1. K2Li2US4 (C2/m, monoclinic): r2SCAN shifted to the HSE06 gap refractive index nc at 589 nm 1.98, n(589 nm) for E ⊥ bc 2.06, refractive index for 589 nm light polarised parallel to the b-axis 2.21